Simulation summary

At the HSE06-D3(BJ)//r2SCAN+rVV10 level, the reaction O-H* + O-BCl2* → (O)2BCl* + HCl (later ligand exchange; following O-H* + BCl3 → O-BCl2* + HCl; the grafted B is bonded to one O of the surface) on α-phase Al2O3(0001) surface after hydroxylation, with an areal density of bridging OH of 15.3 nm⁻² (in-plane supercell area 1.37 nm²) (remark: not checked against measurements) shows a ΔE_rxn (separated products, best site found) of -0.10 eV.
According to rev-vdW-DF2, SiCl2F2* → SiCl2F* + F* on the Ni/Si-terminated NiSi(010) surface (lattice parameters b < a < c) (remark: not checked against measurements) has a reaction energy with each species adsorbed separately of -0.95 eV.
At the RPBE//rev-vdW-DF2 level, Pt(CH3)2(CO)* → Pt(CH3)2* + CO* on Pt(111) (remark: this method puts whole depositions too far uphill) shows a reaction energy with each species adsorbed separately of -0.26 eV.
According to r2SCAN+rVV10//rev-vdW-DF2, the elementary step SiH3SiH2SiH2(ad) → SiH2SiH2(ad) + SiH3(ad) on HfSi(210) terminated by Si atoms (axis order b < c < a) (remark: not checked against measurements; an adsorbate has partly split) has a reaction energy with each species adsorbed separately of -0.45 eV.
At the r2SCAN+rVV10//rev-vdW-DF2 level, the decomposition of HF* to F* and H* on the (110) surface of Mo3Si, Si-terminated and precovered with 17.7 F per nm² (slab cell with a surface area of 1.35 nm²) (remark: not checked against measurements; the surface itself rearranges; the layer rearranges into a higher form than its reference, and a lower one may exist) shows a reaction energy with each species adsorbed separately of 0.15 eV.
According to RPBE//rev-vdW-DF2, CHCCH(CH)O* → CHCHO* + CHC* on Ir(100) (remark: not checked against measurements) has a reaction energy with each species adsorbed separately of -0.77 eV.
At the r2SCAN+rVV10//rev-vdW-DF2 level, AlClI* → AlI* + Cl* on Al/Cu-terminated η2-CuAl(001) (axes b < c < a) (remark: this method puts whole depositions too far uphill) shows a reaction energy with each species adsorbed separately of 0.11 eV.
According to rev-vdW-DF2, N2H4(a) → NH2NH(a) + H(a) on the Rh(100) facet (remark: not checked against measurements) has a reaction energy with each species adsorbed separately of -0.39 eV.
At the r2SCAN on r2SCAN+rVV10 geometries level, the reaction Zn-O + HCl → Zn-Cl + H-O of one molecule with one Zn-O bond in amorphous InGaZnO4 (at one 2.01 Å bond picked as typical, with the attacked Zn bonded to 4 O, and the leaving O to 2 Zn and 2 In at angles of 107°, 118° and 127° to the bond) (remark: the same calculation in r2SCAN+rVV10 missed its lab check on reaction energies; a learned potential made the glass; other bonds change too; the search is unsure in glasses with a metal; the molecule falls apart with no barrier; includes a lasting rearrangement of the glass) shows a ΔE_rxn (vs. free molecule + empty glass, negative = favourable) of 0.54 eV.
At the RPBE//rev-vdW-DF2 level, dissociation of adsorbed ZrHF3 into ZrF3* and H* on Al-terminated ZrAl3(110) (D0₂₃ structure) (remark: this method puts whole depositions too far uphill) shows a reaction energy with each species adsorbed separately of 0.36 eV.
According to RPBE//rev-vdW-DF2, the reaction Co(CH3NC(CH3)NCH2)(Me-amd)* → Co(Me-amd)* + CH3NC(CH3)NCH2* on Co/Si-terminated CoSi2(110) (Me-amd: N,N'-dimethylacetamidinate) (remark: this method puts whole depositions too far uphill) has a reaction energy with each species adsorbed separately of -2.91 eV.
According to optB88-vdW//rev-vdW-DF2, the reaction CH2C* → CHC* + H* on Al/Cu-terminated θ-CuAl2(101) (remark: not checked against measurements; the surface itself rearranges) has a reaction energy with each species adsorbed separately of 0.40 eV.
At the r2SCAN+rVV10 level, the reaction O-H* + SiH3(NiPr2) → O-SiH3* + HNiPr2 (first ligand exchange) on GaN(0001), 3/4 OH- and 1/4 H2O-terminated at the surface Ga atoms (in-plane supercell area 1.05 nm²) (remark: not checked against measurements; other bonds change too; the polar slab has an unscreened field) shows an overall reaction energy, from separated reactants to separated products of -0.59 eV, an energy of reaction from isolated reactants to adsorbed products, before any product desorbs of -1.05 eV and an energy needed to release the adsorbed product into the gas phase of 0.46 eV.
At the rev-vdW-DF2//r2SCAN+rVV10 level, the etch step (*N)2TiF2 + HCl(g) → (*N)TiClF2 + *NH (HCl breaking the Ti-N back bond; once the site has reacted with 1 HF; Ti in place of the reacting Si atom; the site also has a dative bond to *NH2) on β-Si3N4(0001) slab capped with 6.0 NH2/nm² and 6.0 NH/nm² (A_cell = 1.50 nm²) (remark: not checked against measurements) shows a ΔE_rxn from isolated reactants to product of -1.26 eV.
At the r2SCAN on r2SCAN+rVV10 geometries level, the reaction Hf-O + H2S → Hf-SH + H-O of one molecule with one Hf-O bond in a-HfSiO4 (lowest obtained in a survey of bonds of the same type) (remark: the same calculation in r2SCAN+rVV10 missed its lab check on reaction energies; a learned potential made the glass; the search is unsure in glasses with a metal; the attacked bond doesn't fully break) shows a ΔE_rxn (vs. free molecule + empty glass, negative = favourable) of -0.73 eV.
According to r2SCAN+rVV10//rev-vdW-DF2, dmap release from adsorbed Al(dmap)(CH3)2, Al(dmap)(CH3)2* → Al(CH3)2* + dmap*, on Al-terminated NiAl(100) (dmap: 1-dimethylamino-2-propoxide) (remark: this method puts whole depositions too far uphill) has a reaction energy with each species adsorbed separately of -0.10 eV.
According to r2SCAN+rVV10, the ligand transfer F* + BCl3 → Cl* + BFCl2, which hands Cl to a top Sc atom (originally bonded to 5 F; already with 2 Cl in place of as many F) on ScF3(100) at its fivefold site (1.62 nm² cell) (remark: not checked against measurements; other bonds change too) has a net reaction energy including product desorption, relative to the separated reactants of -0.69 eV, an energy of reaction from the isolated reactants to the adsorbed products, without desorption of -2.01 eV and an energy of the desorbed gaseous product relative to its adsorbed state of 1.32 eV.
At the HSE06-D3(BJ)//r2SCAN+rVV10 level, the reaction O-H* + O-GeH3* → (O)2GeH2* + H2 (later ligand exchange; following O-H* + Ge2H6 → O-GeH3* + GeH4; the grafted Ge is bonded to one O of the surface; GeH3 = germyl) on amorphous SiO2 with 4.1 OH per nm² (1.45 nm² cell) (remark: not checked against measurements; one patch of a glass that a learned potential made) shows a ΔE_rxn (separated products, best site found) of 0.21 eV.
At the r2SCAN on r2SCAN+rVV10 geometries level, the reaction Hf-O + NH3 → Hf-NH2 + H-O of one molecule with one Hf-O bond in a-Hf2Si2O5N2 (for one 2.02 Å Hf–O bond chosen for its low-energy transition state, attacked Hf coordinated by 6 O, leaving O by 2 Hf, Hf–O–Hf angle 104°) (remark: the same calculation in r2SCAN+rVV10 missed its lab check on reaction energies; a learned potential made the glass; other bonds change too; the search is unsure in glasses with a metal; includes a lasting rearrangement of the glass) shows a ΔE_rxn (vs. free molecule + empty glass, negative = favourable) of -0.69 eV.
According to ωB97M-V//r2SCAN+rVV10, the etch step (*Ge)3GeF + Cl2(g) → (*Ge)2GeClF + *GeCl (Cl2 breaking the Ge-Ge back bond) on Ge(111) covered by 1 ML F (one per top Ge atom) (1.25 nm² slab cell) (remark: not checked against measurements; a ligand bridges two atoms, which the equation doesn't show; other bonds change too) has a reaction energy referenced to the separated reactants of -0.95 eV.
At the RPBE//r2SCAN+rVV10 level, the reaction O-H* + SiH3(NiPr2) → O-SiH3* + HNiPr2 (first ligand exchange) on hydroxylated rutile SnO2(110), with 4.7 terminal OH and 4.7 bridging OH per nm² (1.29 nm² cell) (remark: not checked against measurements; other bonds change too; sensitive to the slab's thickness; the by-product is still bonded) shows an energy of reaction from isolated reactants to adsorbed products, before any product desorbs of 0.77 eV and an energy needed to release the adsorbed product into the gas phase of -1.27 eV.
At the rev-vdW-DF2 level, the reaction Ti(CH3)2Cp2* → Ti(CH3)2(Cp)* + (Cp)* on Si-terminated TiSi(210) (axes b < c < a) (remark: this method puts whole depositions too far uphill) shows a reaction energy with each species adsorbed separately of -1.23 eV.
According to rev-vdW-DF2, the reaction CH3N(C)CHCHO* → CH3N(C)CHCO* + H* on Co(0001) (remark: not checked against measurements) has a reaction energy with each species adsorbed separately of -0.15 eV.
At the r2SCAN+rVV10//rev-vdW-DF2 level, the Hf(NH3)I2* fragmentation step giving HfI2* + NH3* on a HfN(100) slab with an Hf/N mixed termination (remark: this method puts whole depositions too far uphill) shows a reaction energy with each species adsorbed separately of -0.13 eV.